DFT results

[GGA-PBEsol] V₅Ge₃ (vanadium germanide) (space group P6₃/mcm, No. 193), -1.5% biaxial strain in the (0001) plane: electronic DOS in a window of about ±0.4 eV centered on the Fermi energy = 0.943 states/eV per atom, spin polarization near the Fermi level = -0.68 %, maximum site-projected spin moment = 0.252 μ_B, strain energy = 8.764 meV per atom, ⟨σ∥⟩ (tension positive) = -7.067 GPa
[HSE] PtPdV₆Si₄ (platinum palladium vanadium silicide) (space group Pm, No. 6), -2% uniaxial strain along [010]: electronic DOS in a window of about ±0.4 eV centered on the Fermi energy = 0.425 states/eV per atom, strain energy = 2.465 meV per atom, uniaxial normal stress (compression negative) = -2.622 GPa
[GGA-PBEsol] Ca₂CrP₃ (calcium chromium phosphide) (space group P1̄, No. 2), -3% biaxial strain in the (001) plane: electronic DOS in a window of about ±0.4 eV centered on the Fermi energy = 0.500 states/eV per atom, strain energy = 9.428 meV per atom, ⟨σ∥⟩ (tension positive) = -2.767 GPa
[DFT-LDA] Ca₂Sc₃Se₆ (calcium scandium selenide) (space group C2/m, No. 12), on the lattice of Ca2Sc3S6: electronic DOS in a window of about ±0.4 eV centered on the Fermi energy = 0.271 states/eV per atom
[rMS-RPBEl] TaNbAsO₇F (space group Amm2, No. 38): electronic DOS in a window of about ±0.4 eV centered on the Fermi energy = 0.178 states/eV per atom
[GGA-PBEsol] Pb₃GeSn₂ (space group P3m1, No. 156): electronic DOS in a window of about ±0.4 eV centered on the Fermi energy = 0.279 states/eV per atom
[HSE] Pd₂CoNiSb₈ (palladium cobalt nickel antimonide) (space group P1̄, No. 2), -0.75% biaxial strain in the (001) plane: electronic DOS in a window of about ±0.4 eV centered on the Fermi energy = 0.319 states/eV per atom, strain energy = 1.613 meV per atom, ⟨σ∥⟩ (tension positive) = -1.631 GPa
[GGA-PBEsol] TiNb2WCo2 (space group I4mm), +3% biaxial strain in the (001) plane: electronic DOS in a window of about ±0.4 eV centered on the Fermi energy = 1.151 states/eV per atom, strain energy = 30.33 meV per atom, ⟨σ∥⟩ (tension positive) = 10.67 GPa